DFT results

We ran r2SCAN+rVV10 on ZrCp(NMe2)3 adsorbed on Ir(111), with a quarter layer of O in fcc hollows (2×2) (coverage 0.98 per nm², intact) (remark: not checked against measurements) and found that its binding energy to the surface (negative if bound) is -2.47 eV.

We ran r2SCAN+rVV10 on PH3 on non-crystalline HfO2 with 6.7 F per nm² (coverage 0.84 per nm², intact) (remark: not checked against measurements; one small patch, and a learned potential made the glass; the surface is metastable, as it has a lower form; a bond of the surface opens) and found that its binding energy to the surface (negative if bound) is -0.87 eV.

We ran r2SCAN+rVV10 on CH2F2 adsorbed on bare C54-TiSi2(001) (coverage 0.64 per nm², intact) (remark: not checked against measurements; the thin slab distorts; the surface is metastable, as it has a lower form) and found that its binding energy to the surface (negative if bound) is -0.62 eV.

When AlHMe2 adsorbed on bare TiN(100) (coverage 0.86 per nm², intact) is calculated with r2SCAN+rVV10 (remark: this method missed its lab check; counts from the monomer, though the vapour can be largely dimers), the binding energy to the surface (negative if bound) is -2.58 eV.

When TiI4 on Ru(0001) with every fcc hollow filled by H (coverage 0.99 per nm², intact) is calculated with vdW-DF2 (remark: not checked against measurements), the binding energy to the surface (negative if bound) is -0.57 eV.

When CoCp(CO)2 adsorbed on amorphous InGaZnO4 with 6.9 OH per nm² (coverage 0.86 per nm², intact) is calculated with r2SCAN+rVV10 (remark: not checked against measurements; one small patch, and a learned potential made the glass; the surface is metastable, as it has a lower form), the binding energy to the surface (negative if bound) is -0.92 eV.

When atomic O adsorbed on fluorinated α-Al2O3(0001), with 15.3 bridging F per nm² (coverage 0.73 per nm²) is calculated with ωB97M-V//r2SCAN+rVV10 (remark: not checked against measurements; at best metastable, as a reacted form is lower in r2SCAN+rVV10), the binding energy to the surface (negative if bound) is -0.07 eV and the adsorption energy E_ads, with ½ E(O2) as the adsorbate reference is 2.60 eV.

When N2/α-cristobalite SiO2(101) with 4.9 Si–CH3 nm⁻² (coverage 0.61 per nm², intact) is calculated with HSE06-D3//r2SCAN+rVV10 (remark: not checked against measurements), the binding energy to the surface (negative if bound) is -0.13 eV.